DFT results

Q: What does PET-OMAD-S (machine-learned potential) give for GaB3Sb2As2 (Cm, No. 8)?
A: The shear modulus (Hill average) is 63.63 GPa, the Young's modulus (Hill average) is 156.1 GPa, the Poisson's ratio (Hill average) is 0.227, the Vickers hardness (empirical estimate) is 9.608 GPa, the longitudinal speed of sound in a polycrystal is 5.566 km/s and the transverse speed of sound in a polycrystal is 3.308 km/s.

Q: What does HISS give for MgAuIn (F-43m, No. 216)?
A: The volume is 22.5 Å³ per atom.

Task: estimate the DD-r2SCANH result for Ag3NbSe2Te2 (Cmm2, No. 35).
Answer: computed band gap 2.03 eV

Q: What does HSE06+D3(BJ) give for Hf2PtS4Se2 (P3m1, No. 156)?
A: The volume is 20.8 Å³ per atom.

Q: What does PBEsol+DMFT give for ZnLa2VO6 (R-3, No. 148)?
A: The computed band gap is 0.64 eV.

Task: estimate the GGA-PBEsol result for K4H2SeSI2 (Pm, No. 6).
Answer: bulk modulus 13 GPa

Task: estimate the r²SCAN result for Ti2ZnAl3 (Cmmm, No. 65).
Answer: volume 15.5 Å³ per atom

Q: What does HSE06+D3(BJ) give for HfSn2S4Se2 (Cm, No. 8)?
A: The formation energy is -0.91 eV per atom.

Q: What does DFT-LDA give for In3SbP2As2 (Amm2) (remark: doubtful: it includes the strain energy of another functional's geometry)?
A: The formation energy is 0.02 eV per atom.

Task: estimate the DFT-LDA result for CoGe2 (Cmce) (-1.5% biaxial strain in the (100) plane).
Answer: volume 13.4 Å³ per atom

Task: estimate the r²SCAN result for Pb2SSe (C2/m, No. 12) ((001) biaxial strain, ε = -3%).
Answer: energy relative to the unstrained cell 17.28 meV/atom and mean in-plane stress, positive in tension -3.384 GPa

Q: What does optB88-vdW give for Hf3Te2Se (R32, No. 155) (remark: without LO-TO splitting)?
A: The highest zone-center phonon frequency is 193 cm⁻¹.